We ran PBE on MnFe₃ in C2/m (remark: doubtful) and found that its magnetic moment per atom is 0.79 μB/atom.